Computed values

tetragonal Ti2PbSrO6 (I4mm), -2.25% strain along the [001] axis, no transverse cell relaxation / PBEsol / average nearest-neighbor distance 2.047 angstrom